Simulation summary

Q: What does GGA-PBE give for Li2GeWO6 (R-3)?
A: The compression modulus is 160 GPa.

Q: What does GGA-PBEsol give for In2Ga2AlAs5 (R3m)?
A: The compression modulus is 63 GPa.

Task: estimate the GGA-PBE result for La2SSe2 (P-6m2).
Answer: compression modulus 48 GPa

Q: What does PET-OMat-S (machine-learned potential) give for V3Al3Bi2Sb (C2)?
A: The compression modulus is 100 GPa.